{"compound": "LaMgGa", "space_group": "P-62m", "system": "r2SCAN structure", "method": "PBEsol + Boltzmann transport with a constant mean free path", "remark": "the same calculation in r2SCAN missed its lab check; so anisotropic that a polycrystal's value can lie far from the mean", "apparent carrier density 1/(e·abs(⟨R_H⟩)) at 295 K [×10²² cm⁻³]": 0.219, "Hall mobility at 295 K divided by the mean free path in nm [cm²/(V s)]": 3.04}
{"compound": "L21 Ni2ZnGe", "system": "DFT-r2SCAN optimised crystal structure", "method": "HSE06", "Sharvin conductance per unit area through the (001) plane [×10¹⁵ S/m²]": 1.05, "Sharvin conductance per unit area through the (110) plane [×10¹⁵ S/m²]": 1.03, "Sharvin conductance per unit area through the (111) plane [×10¹⁵ S/m²]": 1.05}